First-principles data

YGe$_2$TaO$_8$ [I$\bar{4}$, #82] / SevenNet-0 (machine-learned potential) / elastic modulus C$_{44}$ 53.21 GPa / ν$_H$ 0.340 / polycrystalline longitudinal sound velocity 6.463 km/s / transverse sound velocity v$_t$ of the polycrystalline aggregate 3.185 km/s / θ$_D$^el 479.6 K
Nb6CN2 [P-31m] / PET-OMat-S (machine-learned potential) / elastic modulus C$_{44}$ 115.2 GPa / max. Γ phonon freq. (computed cell) 628.3 1/cm / ν$_H$ 0.317 / polycrystalline longitudinal sound velocity 6.761 km/s / transverse sound velocity v$_t$ of the polycrystalline aggregate 3.498 km/s / θ$_D$^el 484.1 K